{"formula": "W(001)/o-Hf0.5Zr0.5O2/W(001) heterostructure with excess O at an areal density of 6.0 nm⁻²", "case": "O vacancy (1.4 Å outside the electrode's outer plane that the polarization points away from; nearest its centre are O at 0.1 Å, W at 2.1 Å and Hf at 2.1 Å) in a stack", "xc": "PBEsol on r2SCAN geometries", "remark": "atoms' shifts narrowly missed their lab check; one small model of the interface; the stack has a lower, rebuilt form; atoms move off their sites; the defect has rebonded away from its first site", "initial-state shift in the 1s binding energy of one oxygen atom caused by the defect centered 3.1 Å away [eV]": 0.25, "initial-state shift in the 1s binding energy of one oxygen atom caused by the defect centered 3.3 Å away [eV]": 0.05, "defect-induced initial-state W 4f binding-energy shift averaged over 2 atoms 3.4 Å from the defect center [eV]": 0.06, "initial-state Hf 4f core-electron binding energy shift (ΔCEBE) induced by the defect on one atom lying 3.5 Å from its centre, the lower in value of 2 classes at that radius [eV]": 0.05, "initial-state Hf 4f core-level shift (CLS) in binding energy due to the defect for a single atom at 3.5 Å from its centre (higher in value of 2 inequivalent sites there) [eV]": 0.11, "mean initial-state O 1s core-level shift (CLS) in binding energy due to the defect for 2 atoms at 3.5 Å from its centre (lower in value of 2 inequivalent sets there) [eV]": 0.00}
{"formula": "SiO2/4H-SiC (polar faces, model 4)", "case": "regular C-C bond with added 2 F (charge +1; spin moment 1 μB; 0.1 Å into the 4H-SiC from the interface at the Si face (0001) of 4H-SiC; nearest its centre are F at 1.3 Å, C at 1.4 Å and C at 1.7 Å) in a stack", "xc": "PBEsol on HSE06 geometries", "remark": "atoms' shifts narrowly missed their lab check; one small model of the interface; the passivant doesn't stay bonded at the defect; a bond of the stack has broken; the named bond stays whole, and another breaks", "initial-state shift in the 1s binding energy of one oxygen atom caused by the defect centered 2.9 Å away [eV]": 0.47, "initial-state shift in the 1s binding energy of one oxygen atom caused by the defect centered 3.1 Å away [eV]": 0.98, "initial-state shift in the 1s binding energy of one carbon atom caused by the defect centered 3.3 Å away [eV]": 0.61, "initial-state shift in the 1s binding energy of one oxygen atom caused by the defect centered 3.4 Å away [eV]": 0.20, "initial-state shift in the 2p binding energy of one silicon atom caused by the defect centered 3.5 Å away [eV]": 0.55, "initial-state shift in the 1s binding energy of one oxygen atom caused by the defect centered 3.6 Å away [eV]": 0.15}
{"formula": "SiO2 on Si0.5Ge0.5(001) strained to Si", "case": "interstitial H (charge -1; 1.0 Å into the amorphous SiO2 from the interface; nearest its centre are H at 0.0 Å, Si at 1.5 Å and O at 2.5 Å) in a stack", "xc": "PBEsol on HSE06 geometries", "remark": "atoms' shifts narrowly missed their lab check; one small model of the interface; the alloy is an ordered stand-in; includes a wider rearrangement of the stack; atoms move off their sites", "initial-state shift in the 1s binding energy of one oxygen atom caused by the defect centered 3.7 Å away [eV]": -0.26, "initial-state shift in the 2p binding energy of one germanium atom caused by the defect centered 3.8 Å away [eV]": -0.28, "initial-state shift in the 2p binding energy of one silicon atom caused by the defect centered 3.8 Å away [eV]": 0.04}
{"formula": "amorphous ZrO2 on amorphous Al2O3", "case": "O vacancy (charge +1; spin moment 1 μB; 0.5 Å into the amorphous Al2O3 from the interface; nearest its centre are Al at 1.8 Å, Zr at 2.0 Å and O at 2.1 Å) in a stack", "xc": "PBEsol on HSE06 geometries", "remark": "atoms' shifts narrowly missed their lab check; one small model of the interface", "defect-induced initial-state O 1s binding-energy shift averaged over 2 atoms 2.9 Å from the defect center [eV]": -0.15, "initial-state shift in the 1s binding energy of one oxygen atom caused by the defect centered 3.0 Å away [eV]": 0.14, "initial-state shift in the 1s binding energy of one oxygen atom caused by the defect centered 3.1 Å away [eV]": 0.15, "defect-induced O 1s XPS binding energy shift in the initial-state approximation for an atom located 3.3 Å from the center of the defect, ranked 3rd of the 3 types there in descending order of value [eV]": -0.28, "change in O 1s binding energy on introducing the defect (initial-state model, single-atom value, 2nd highest among 3 kinds of site 3.3 Å from the defect centre) [eV]": 0.10, "defect-induced initial-state O 1s binding-energy shift for one atom 3.3 Å from the defect center (highest value among 3 site types at that distance) [eV]": 0.19}